Calculated properties

Within r2SCAN, the (111) surface of antifluorite Rb2O [Fm-3m] is found to have an ionization energy of 1.70 eV.

Ti2NbSi (110) [P42/n] was studied in PBEsol, where its surface energy equals 2.23 J/m2.

Within HSE06, ScAsO3 [R3m] is found to have a computed band gap of 5.66 eV.

Within optB86b-vdW, GeSiSe3 [C2/m] is found to have a volume of 24.9 Å³/atom.

(C4H6O4)(CH4ON2) [P-1] was studied in r2SCAN+rVV10, where its volume equals 9.0 Å³/atom.

KLiS [P4/nmm] was studied in HSE06, where its computed least direct gap equals 4.19 eV.

Within r2SCAN, Fe2TaAl [P4/mmm] is found to have a density of 10.07 g/cm³, an energy above competing phases of 98 meV/atom, a cohesive energy of 5.41 eV/atom and a states at Fermi level of 0.19 per eV per atom.

Within r2SCAN, Y2MnFeO6 [P21/c] is found to have a shear modulus of 83 GPa and a Young's modulus of 218 GPa.

Within HSE06, Na2H(BH4) [R3m] is found to have a computed band gap of 4.74 eV.

Within r2SCAN+rVV10, CdGaAlSe4 [I-4] is found to have a density of 4.89 g/cm³, an energy above competing phases of 1 meV/atom and a cohesive energy of 3.55 eV/atom.

Within r2SCAN+rVV10, GdOCl [P4/nmm] is found to have a shear modulus of 43 GPa and a Young's modulus of 112 GPa.

Cs2Te2 [P63/mmc] was studied in r2SCAN, where its volume equals 53.3 Å³/atom.